DFT results

hydroxylated α-cristobalite SiO₂(101) (single silanols, 4.9 OH/nm²), reaction O-AlMe2* + MeNH2 → O-AlMe(NHMe)* + CH4 (co-reactant's ligand exchange; following O-H* + AlMe3 → O-AlMe2* + CH4; the grafted Al is bonded to one O and one OH of the surface), lateral cell size 1.63 nm²; transition-state theory on HSE06-D3(BJ)//r2SCAN+rVV10 (remark: r2SCAN+rVV10 missed its lab check on barriers); log10 of the rate constant of crossing the barrier in s⁻¹ (from the adsorbed state, 100 °C): -0.3; log10 of the rate constant of crossing the barrier in s⁻¹ (from the adsorbed state, 200 °C): 2.3; log10 of the rate constant of crossing the barrier in s⁻¹ (from the adsorbed state, 300 °C): 4.0; log10 of the rate constant of crossing the barrier in s⁻¹ (from the adsorbed state, 400 °C): 5.1
clean (001) surface of silicon with 2×1 periodicity, reaction SiH2Cl2(g) → SiHCl2* + H* (dissociative adsorption) at the two atoms of one dimer (bare Si and bare Si), lateral cell area of 2.36 nm²; transition-state theory on HSE06-D3(BJ)//r2SCAN+rVV10 (remark: r2SCAN+rVV10 missed its lab check on barriers); log10 of the rate constant of crossing the barrier in s⁻¹ (from the adsorbed state, 800 °C): 10.4; log10 of the rate constant of crossing the barrier in s⁻¹ (from the adsorbed state, 1000 °C): 10.6